Calculated properties

* HfSnPtSe₆ [P3m1], neutral Hf antisite on the Pt site, relative to the pure elements, supercell of 36 atoms: r²SCAN+rVV10 (remark: doubtful: it includes the strain energy of another functional's geometry) defect formation enthalpy ΔHf -2.16 eV
* tin dioxide [Pbca], neutral O vacancy defect (site 2 of 2), Sn-rich environment, 48 atoms per supercell: PBE+D3 (remark: doubtful: it includes the strain energy of another functional's geometry) defect formation enthalpy ΔHf 1.17 eV
* SiGe [Pm], neutral Li interstitial, 32-atom cell, Si-rich: PBEsol defect formation enthalpy ΔHf 0.10 eV
* In₂NP [R3m], neutral In vacancy defect (next to 3 N and 1 P), relative to the pure elements, supercell of 28 atoms: MACE-MPA-0 (machine-learned potential) defect formation enthalpy ΔHf 2.59 eV
* ordered W₀.₅Mo₀.₅O₃ [P4mm], neutral Mo antisite on the W site, relative to the pure elements, supercell of 32 atoms: rSCAN (remark: doubtful: it includes the strain energy of another functional's geometry) defect formation enthalpy ΔHf 0.70 eV
* Mg5Cd [C2/m], neutral Cd interstitial, 36-atom cell, Mg-rich: PBE defect formation enthalpy ΔHf 1.84 eV
* ordered Sn₀.₃Ge₀.₇ [Cm], neutral Ge vacancy defect (site 2 of 7), Sn-rich environment, 30 atoms per supercell: PET-OMat-S (machine-learned potential) defect formation enthalpy ΔHf 2.16 eV
* AgCu5Sn2 [Pmm2], neutral Sn vacancy (site 2 of 2), 32-atom cell, from the pure elements: PBEsol defect formation enthalpy ΔHf 1.81 eV
* spinel CuCr₂Se₄, neutral interstitial N, relative to the pure elements, supercell of 28 atoms: PBEsol (remark: doubtful: it includes the strain energy of another functional's geometry) defect formation enthalpy ΔHf 2.35 eV
* GeSb2Te4 [R-3m], neutral Sb vacancy, 28-atom cell, from the pure elements: SCAN (remark: doubtful: it includes the strain energy of another functional's geometry) defect formation enthalpy ΔHf 0.87 eV
* RuRhAl [I4mm], neutral Rh vacancy defect, relative to the pure elements, supercell of 27 atoms: PBE defect formation enthalpy ΔHf 1.73 eV
* ordered Mo₀.₅W₀.₅Si₂ [Cmmm], neutral Mo vacancy defect, relative to the pure elements, supercell of 36 atoms: r²SCAN+rVV10 (remark: doubtful: it includes the strain energy of another functional's geometry) defect formation enthalpy ΔHf 3.99 eV